NbVB6 [Cm] was studied in PBEsol, where its atomic volume equals 8.3 A^3/atom.
HfTi3O8 [Cm] (-1% biaxial strain in the (001) plane) was studied in PET-OMat-S (machine-learned potential), where its atomic volume equals 12.2 A^3/atom.
Within SevenNet-0+D3(BJ) (machine-learned potential), SrTiN2O8 [No. 15] is found to have an atomic volume of 11.5 A^3/atom.
Cs2KYBr6 [No. 225] (+2.4% biaxial strain in the (001) plane) was studied in r2SCAN, where its atomic volume equals 42.5 A^3/atom.